First-principles data

Compound & Symmetry & Case & Theory & Remark & Isotropic ⁹¹Zr hyperfine coupling a [MHz] \\
\hline
HZO (HfZrO4) & Pc, monoclinic & carbon-scandium pair (CO–ScHf), polar orthorhombic phase, Hf and Zr in alternate (001) planes, charge 0, spin 1/2, on the O site with 2 Hf and 1 Zr at a mean 2.11 Å, about C1 symmetry, nucleus: Zr with 6 O at 2.04 to 2.34 Å and 1 C at 2.36 Å, 2.36 Å from the atom with the most spin & PBEsol on HSE06 geometries & this charge is never the stable one; the isotropic part is numerically unsure by about 3 MHz; the isotropic part lacks core polarization & -76.4 \\
monoclinic ZrO2 & P21/c & Be on Zr's site, charge -1, spin 1/2, about C1 symmetry, nucleus: Zr with 7 O at 2.03 to 2.29 Å, 4.25 Å from the atom with the most spin & PBEsol on HSE06 geometries & this charge is never the stable one; the isotropic part is numerically unsure by about 3 MHz; the isotropic part lacks core polarization & -21.8 \\
zirconium silicate (ZrSiO4) & I41/amd, tetragonal & nitrogen-phosphorus pair (NO–PSi), charge +1, spin 1/2, about Cs symmetry, nucleus: Zr with 7 O at 2.09 to 2.30 Å and 1 N at 2.26 Å, 2.26 Å from the atom with the most spin & PBEsol on HSE06 geometries & the isotropic part is numerically unsure by about 3 MHz; the isotropic part lacks core polarization & 9.74 \\